Computed values

| crystal | space group | theory | remark | magnetic moment [μB/atom] |
|---|---|---|---|---|
| Na(NH3)I | Cc, monoclinic | rev-vdW-DF2 | - | 0.00 |
| ScBe | Pm-3m, cubic | r²SCAN | - | 0.00 |
| Na4SnO3 | Cc, monoclinic | r²SCAN | - | 0.00 |
| Zn2(SeO3)Cl2 | P21/c | r²SCAN+D4 | - | 0.00 |
| CuPSe3 | P-31m, trigonal | r²SCAN | the magnetic order is undecided | 0.00 |
| HfGeS | P4/nmm | r²SCAN | - | 0.00 |
| K2Cd2GeAs | P4mm, tetragonal | r²SCAN | - | 0.00 |
| Li9Br7Cl2 | Fm-3m, cubic | r²SCAN+rVV10 | - | 0.00 |
| LaTh3 | Pm-3m | r²SCAN+rVV10 | - | 0.00 |
| PdPtGe2Se2 | P21, monoclinic | r²SCAN+rVV10 | - | 0.00 |
| Ta2ReSe6 | Cm, monoclinic | GGA-PBE | - | 0.00 |
| CsNa2PS4 | Pmn21 | r²SCAN+rVV10 | - | 0.00 |
| Ti3Ru2CuSb3 | Imm2 | r²SCAN | - | 0.00 |
| PbInSeBr | R3m, rhombohedral | r²SCAN+rVV10 | - | 0.00 |
| BeGa2O4 | I-42d | r²SCAN | - | 0.00 |
| Hf3RhN | Cmcm, orthorhombic | r²SCAN | - | 0.00 |
| Zr5AlSn3 | P63/mcm, hexagonal | r²SCAN | - | 0.00 |
| RbBa2Nb3O10 | P4/mmm | r²SCAN | - | 0.00 |
| LuMgNiAl3 | Cmcm | r²SCAN | - | 0.00 |
| Ba2PdThO6 | Fm-3m, cubic | HSE | - | 0.00 |
| Tl3Cu3Ta2S8 | C2, monoclinic | r²SCAN | - | 0.00 |
| BiPoI | P-3m1, trigonal | r²SCAN+rVV10 | - | 0.00 |
| BiAuTe3 | R3m, rhombohedral | optB86b-vdW | - | 0.00 |
| CuHgAlS3 | Pmm2 | HSE | - | 0.00 |